First-principles data

Within r²SCAN, the (100) surface of orthorhombic MgCd$_2$S$_3$ (Pmn2$_1$, No. 31) (film thickness 4.1 Å) is found to have an ionization energy of 6.48 eV.

The (11-20) surface of CoAl (R-3m) (8.1 Å film) was studied in PBE, where its work function equals 4.10 eV.